Relaxed structures from a DFT study of the gas-phase silylation MoI4 + Si2H6 → Mo(SiH3)I3 + SiH3I

They can include metastable forms and fragments. Learned potentials proposed many of the starting structures.

The products' complex (6 H, 4 I, 1 Mo and 2 Si atoms, triplet), relaxed in ωB97X-D3(BJ):
13
pbc="F F F"
Mo 0.162 -0.62 -0.589
I 0.654 -1.61 -2.89
I 1.679 -1.176 1.376
I -2.027 0.596 -0.084
I 1.592 1.892 -1.336
Si 0.823 3.13 0.631
H -0.478 3.74 0.294
H 1.851 4.162 0.889
H 0.727 2.161 1.74
Si -1.046 -2.723 -0.088
H -1.604 -2.721 1.294
H -2.184 -2.924 -1.029
H -0.149 -3.906 -0.208

The reactants' complex (6 H, 4 I, 1 Mo and 2 Si atoms, triplet), relaxed in ωB97X-D3(BJ):
13
pbc="F F F"
Mo 2.713 -0.152 -0.571
I 4.711 -0.208 -2.121
I 3.547 -0.328 1.813
I 1.21 -2.111 -1.138
I 1.475 2.028 -0.932
Si -2.16 -0.209 -0.662
H -3.498 0.437 -0.769
H -2.351 -1.682 -0.725
H -1.335 0.225 -1.817
Si -1.219 0.4 1.381
H 0.131 -0.185 1.578
H -2.104 -0.094 2.472
H -1.12 1.879 1.491
